Simulation summary

We ran optB88-vdW//rev-vdW-DF2 on CCO* dissociation into CO* and C* on W(110) (remark: not checked against measurements) and found that its reaction energy (each species adsorbed separately) is -0.26 eV.

When an O atom (in C6H15O3Si; bonded to C and Si) of the adsorbed product of the step O-H* + Si(OEt)4 → O-Si(OEt)3* + EtOH on surface-hydroxylated m-HfO₂(1̄11) (2.3 OH_t and 2.3 OH_br per nm²) (adsorbate coverage of 0.76 per nm²) is calculated with r2SCAN ΔSCF on r2SCAN+rVV10 geometries (remark: not checked against measurements; the product may have lower forms), the core-level O 1s binding-energy shift (relative to O bonded to C and Si in gaseous Si(OEt)4) is -1.14 eV, the initial-state part of the O 1s shift (relative to O bonded to C and Si in gaseous Si(OEt)4) is -0.19 eV and the final-state (screening) part of the O 1s shift (relative to O bonded to C and Si in gaseous Si(OEt)4) is -0.95 eV.

We ran ωB97M-V/C-PCM//B3LYP-D4 on the aqueous cleavage of the Ge-Ge bond of Ge(GeH3)(OH)2-GeH3 (a cluster model of germanium) by HF2⁻ with NH4⁺ (3 further explicit waters, etchant at 1 mol/L, its parts already together, direct path with no adduct) (remark: this method missed its lab check) and found that its Gibbs energy of the reactant complex relative to the separated reactants (25 °C) is 20.0 kJ/mol, its Gibbs energy of the first transition state relative to the separated reactants (Ge-F forms and Ge-Ge breaks, 25 °C) is 127.8 kJ/mol, its Gibbs energy of the intermediate relative to the separated reactants (with the bond broken and a new group on the center, 25 °C) is 122.0 kJ/mol, its Gibbs energy of the second transition state relative to the separated reactants (H transfer, 25 °C) is 122.3 kJ/mol and its Gibbs energy of the product complex relative to the separated reactants (25 °C) is 22.8 kJ/mol.

We ran r2SCAN with HSE06 band edges on S on Se's site in zinc-blende ZnSe [F-43m] (with the pure elements as reservoirs) (remark: not checked against measurements) and found that its formation energy with Fermi level in mid gap is -0.20 eV and its most stable charge with Fermi level in mid gap is 0.00 e.

We ran a collision-limit estimate on ωB97M-V//PBE0-D3(BJ) on the gas-phase reaction Si(vinyl)(OMe)3 → Si(OMe)3 + vinyl (remark: not checked against measurements) and found that its log10 of an upper bound on the high-pressure rate constant in s⁻¹ (200 °C) is -29.7, its log10 of an upper bound on the high-pressure rate constant in s⁻¹ (300 °C) is -21.1 and its log10 of an upper bound on the high-pressure rate constant in s⁻¹ (400 °C) is -15.1.

When one H2O molecule in a-SiBCN containing 8 at.% H (Si₂₈B₂₄N₅₄C₈H₁₀ cell) (bottleneck in one cell, ring of 3 Si + 4 B + 1 C + 6 N, center 1.63 Å from the closest atom of the pristine glass, closest contact d(H–N) = 1.64 Å) is calculated with rev-vdW-DF2 on r2SCAN+rVV10 geometries (remark: not checked against measurements; the glass is a bond-switching model; for the intact gas, which may also react with the glass), the barrier to permeation (highest point of the easiest path through the glass, relative to the free gas) is 0.99 eV and the barrier to diffusion (highest point of the easiest path through the glass, relative to the lowest site) is 1.63 eV.

When gaseous Ti(CH3)Cl3 (N₂ bath gas at 100 Pa, reactant at 10 Pa) is calculated with unimolecular rate theory on CCSD(T)//PBE0-D3(BJ) (remark: the same calculation in ωB97M-V missed its lab check on main-group rates), the log10 of an upper bound on the total one-step unimolecular decomposition rate in s⁻¹ (100 °C) is -13.6, the log10 of an upper bound on the total one-step unimolecular decomposition rate in s⁻¹ (200 °C) is -7.2, the log10 of an upper bound on the total one-step unimolecular decomposition rate in s⁻¹ (300 °C) is -3.2, the log10 of an upper bound on the total one-step unimolecular decomposition rate in s⁻¹ (400 °C) is -0.7 and the temperature at which an upper bound on the total one-step unimolecular decomposition rate reaches 0.01 s⁻¹ is 345 °C.

When the I_Al defect in the topmost plane of the Al-terminated (100) surface of RuAl is calculated with r2SCAN+rVV10 on rescaled rev-vdW-DF2 geometries (remark: the same calculation in rev-vdW-DF2 missed its lab check on pure metals; metastable, as the impurity lies lower away from the site), the substitution energy (I taken from gaseous HI minus ½ H2, Al returned to solid Al) is 1.26 eV and the segregation energy (from the like site 5.8 Å deep, negative if this site is favored) is -1.98 eV.

When the dissociative attachment of a free electron to InBrI (gas phase, products InBr⁻ and I) is calculated with CCSD(T)//ωB97X-D3(BJ) (remark: not checked against measurements), the thermochemical threshold energy at 0 K is 0.25 eV.

We ran r2SCAN+rVV10 on a free-standing (0001) film of 4 cation layers cut from wurtzite (P63mc) AlN (2×2 cell, with 3 × (OH⁻ added on the positive face and H⁺ added on the negative face) per 33 Å² cell) (remark: not checked against measurements) and found that its surface stress along the cell's 6.20 Å edge (positive if tensile) is 3.17 N/m, its surface stress perpendicular to the cell's 6.20 Å edge (positive if tensile) is 2.53 N/m and its magnitude of the shear surface stress along the cell's 6.20 Å edge is 0.56 N/m.

We ran DFT (LDA) on monoclinic HfO₂ (P21/c) alloyed with Sc and Nb at 12.5% and 12.5% of the metal sites, respectively (unstressed, disorder represented by a single Hf₂₄Sc₄Nb₄O₆₄ quasirandom cell) (remark: not checked against measurements) and found that its shortest edge of the pseudocubic cell is 5.024 Å, its middle edge of the pseudocubic cell is 5.121 Å and its longest edge of the pseudocubic cell is 5.191 Å.

We ran r2SCAN-D4//ωB97X-D3(BJ) on Si(NCO)(g) + e⁻ → Si(g) + NCO⁻(g) (remark: not checked against measurements) and found that its thermochemical threshold energy at 0 K is 1.30 eV.

We ran rev-vdW-DF2//r2SCAN+rVV10 on bis(cyclopentadienyl)cobalt adsorbed on a full inhibitor layer of acetylacetone (enol) (bound by Hacac → C5H7O2* + ½ H2; 2.7 per nm²), less one molecule per cell, on clean Cu(111) (surface cell area 1.48 nm²) (remark: not checked against measurements) and found that its molecular adsorption energy (negative if bound) is -1.04 eV.

We ran transition-state theory on optB88-vdW//r2SCAN+rVV10 on the reaction Ru(EtCp)2 → C14H17Ru* + H* (by C-H scission; Ru(EtCp)2 = bis(ethylcyclopentadienyl)ruthenium) at a full inhibitor layer of aniline (bound by aniline → C6H6N* + ½ H2; 2.0 per nm²), less one molecule per cell, on clean Co(0001) (1.47 nm² supercell, gas pressure 10 Pa) (remark: not checked against measurements; an unconfirmed saddle; with estimated vibrations) and found that its Arrhenius activation energy of the reaction from the adsorbed state (250 °C) is 0.34 eV, its log10 of the rate constant of the reaction from the adsorbed state in s⁻¹ (250 °C) is 9.8, its log10 of the reverse rate constant in s⁻¹ (250 °C) is 5.1 and its log10 of the reaction probability per collision (250 °C) is 0.0.

We ran r2SCAN ΔSCF on r2SCAN+rVV10 geometries on a B atom (in BCl2; bonded to 2 Cl, and to O of the surface) of the adsorbed product of the step O-H* + BCl3 → O-BCl2* + HCl on OH-terminated α-cristobalite SiO₂(101) bearing 4.9 single Si–OH groups per square nanometer (adsorbate coverage of 0.61 per nm²) (remark: its lab check passed, but had no case like this; the product may have lower forms) and found that its core-level B 1s binding energy (from the vacuum level of the adsorbate-free surface, calibrated to one measured line) is 199.26 eV.

When Ag-segregated Cu(111)/wz-AlN(0001̄) coincidence interface, N-terminated (1 solute per 0.72 nm², 13:9 surface unit cell match, twist angle 13.9°, AlN strain -2.2% and -2.2%) is calculated with RPBE (remark: the same calculation in r2SCAN missed its lab check; an idealized interface, with no sites tried inside the AlN; the fracture surfaces are metastable; the conductor would break within itself first), the Rice-Wang change in the work of separation per solute atom (negative if embrittling) (solute on the Cu fracture surface) is -0.54 eV.

When Ru(EtCp)2 adsorbed on a free monolayer of MoS2, with one top S in 16 missing (non-dissociative adsorption, θ = 0.72 nm⁻²) is calculated with RPBE-D3//r2SCAN+rVV10 (remark: not checked against measurements; the gap nearly closes, so it's sensitive to the cell and method), the adsorption energy (negative if bound) is -0.89 eV.

When BOCl⁺ → O⁺ + BCl in the gas phase is calculated with ωB97M-V//ωB97X-D3(BJ) (remark: not checked against measurements; unsure, as CCSD(T) disagrees), the dissociation energy at 0 K is 9.65 eV.

When the reaction C6H11O* + H2O → C6H12O + OH* at a full inhibitor layer of 3-hexyne (bound by hexyne + H* → C6H11*; 2.8 per nm²) on model native oxide of Cu: Cu₂O(100), bridging OH coverage 5.6 per nm² (surface cell area 1.43 nm²) is calculated with r2SCAN+rVV10 (remark: the reference surface relaxed to a lower form), the Bader charge of the reacting H atom at the transition state is 0.65 e.

When gaseous RuCl(NH2) (name: amidochlororuthenium) is calculated with PBE0-D3(BJ)//ωB97X-D3(BJ) (remark: not checked against measurements; not a one-electron transition, so may not be a spectrum's first strong band), the anion vertical detachment energy is 1.80 eV.

When Si/Ti-terminated Ti₅Si₃(0001) with one Ti atom 3.8 Å below the surface replaced by W is calculated with BEEF-vdW on rescaled rev-vdW-DF2 geometries (remark: the same calculation in rev-vdW-DF2 missed its lab check on pure metals; not fully relaxed), the substitution energy (W taken from solid W, Ti returned to solid Ti) is 0.53 eV.

When a single F-for-O substitution in an amorphous oxide with cation composition In:Ga:Zn = 3:2:1 (on a host O site, original nearest neighbours Ga (1.88 Å), Ga (1.89 Å), In (2.25 Å) and In (2.29 Å)) is calculated with DD-PBE0 (remark: a learned potential made the glass; not checked against measurements; one site in one model), the reaction energy of filling the O vacancy (negative if favourable) (from ½F2, charge 0 when empty and +1 when filled, Fermi level at the conduction band minimum) is -3.94 eV and the reaction energy of filling the O vacancy (negative if favourable) (from ½F2, charge +2 when empty and +1 when filled, Fermi level at the conduction band minimum) is -5.09 eV.

We ran PBE0-D3(BJ)/SMD//B3LYP-D4 with no outer waters on the aqueous conversion of [BiCl(H2O)7]²⁺ (dodecahedral, singlet) to [BiCl(H2O)6]²⁺ (pentagonal bipyramidal, singlet) (stoichiometry completed with H₂O(l)) (remark: not checked against measurements) and found that its standard Gibbs energy change at 25 °C is 9.2 kJ/mol.

We ran r2SCAN+rVV10 on wurtzite AlN with Sc on an Al site and O on an N site, paired, at the 180° domain wall on (101̄0) (zigzag-type inversion domain wall (IDB*), charge +1, defect occupying (0.333, 0.667, 0) and (-0.333, 0.333, 0) of the non-polar reference cell, one per 185 Å² of wall) and found that its shortest bond of O (in its preferred domain) is 1.90 Å and its Bader charge of O (in its preferred domain) is -1.72 e.

We ran r2SCAN ΔSCF on r2SCAN+rVV10 geometries on a C atom (in CH3; bonded to 3 H, and to Si of the surface) of reacted AlMe2(OiPr) (split into C4H10AlO (on Co and Si) and CH3 (on Si)) on clean CoSi₂(111) surface with Si–Co–Si trilayer termination (adsorbate coverage of 0.91 per nm²) (remark: its lab check passed, but had no case like this; other products may be lower) and found that its core-level C 1s binding energy (from the Fermi level, calibrated to one measured line) is 283.40 eV.

We ran rev-vdW-DF2 on (CH₃)₃CNH adsorbed on the Si-terminated Mo₃Si(110) surface (remark: this method missed its lab check) and found that its formation energy (against CH4(g), NH3(g) and H2(g)) is 1.53 eV.

When the gas-phase reaction ZnMeF → ZnF + Me is calculated with a collision-limit estimate on r2SCAN-D4//PBE0-D3(BJ) (remark: not checked against measurements), the log10 of an upper bound on the high-pressure rate constant in s⁻¹ (200 °C) is -15.4, the log10 of an upper bound on the high-pressure rate constant in s⁻¹ (300 °C) is -9.6 and the log10 of an upper bound on the high-pressure rate constant in s⁻¹ (400 °C) is -5.5.

We ran r2SCAN+rVV10//rev-vdW-DF2 on Hf(CH₃NCH₂)* → Hf* + CH₃NCH₂* on the Hf/N-terminated HfN(100) surface (remark: the same calculation in rev-vdW-DF2 missed its lab check; the program warned about an electronic state) and found that its activation barrier from the adsorbed reactant is 1.53 eV.

We ran harmonic transition-state theory on rev-vdW-DF2 on CH₂* → CH* + H* on Ru(0001) (remark: this method missed its lab check on barriers) and found that its log10 of the forward rate constant in s⁻¹ (200 °C) is 12.9, its log10 of the forward rate constant in s⁻¹ (300 °C) is 12.9, its log10 of the forward rate constant in s⁻¹ (400 °C) is 13.0 and its log10 of the backward rate constant in s⁻¹ (300 °C, per site at unit coverages) is 7.4.

We ran DFT-HSE06 on a near-interface C dangling bond with three Si neighbours at nitrided SiO₂ on the (0001) and (000-1) faces of 4H-SiC (1.0 Å into the 4H-SiC from interface 2, the C face, (000-1), of 4H-SiC against nitrided SiO2) (remark: one site in one model; one charge is only metastable; this method failed its lab check) and found that its transition level above valence band of 4H-SiC (+1/0) is -0.21 eV, its transition level below conduction band of 4H-SiC (+1/0) is 3.34 eV, its transition level above valence band of amorphous SiO2 (+1/0) is 2.07 eV and its transition level below conduction band of amorphous SiO2 (+1/0) is 5.40 eV.

We ran DFT-r2SCAN on a Zn atom (bonded to 4 O; 3.34 Å from the defect) at an O vacancy (charge +2; the missing O was bonded to 1 In and 3 Zn; nearest metals Zn at 2.0 Å, Zn at 2.3 Å, In at 2.6 Å, Zn at 2.7 Å and Zn at 3.3 Å) in amorphous In-Zn-O with In:Zn = 1:3 (remark: not checked against measurements; a learned potential made the glass; without the cell's charged background, about 0.2 eV higher per unit of positive charge; with the core hole its sign may differ) and found that its initial-state Zn 1s binding-energy shift (relative to its element's mean in the defect-free film) is 0.46 eV and its initial-state Zn 1s binding-energy shift (relative to the same atom without the defect) is 0.04 eV.

When Fe_Ga in GaAl₇N₈ (gallium aluminum nitride) [Cm, no. 8] (chemically ordered alloy) is calculated with DFT-HSE06, the distance from the Fe atom to its nearest neighbour, N (charge +1) is 1.88 Å, the displacement of the Fe atom from the lattice site (charge +1) is 0.02 Å, the distance from the Fe atom to its nearest neighbour, N (charge 0) is 1.95 Å, the displacement of the Fe atom from the lattice site (charge 0) is 0.01 Å, the distance from the Fe atom to its nearest neighbour, N (charge -1) is 2.02 Å and the displacement of the Fe atom from the lattice site (charge -1) is 0.01 Å.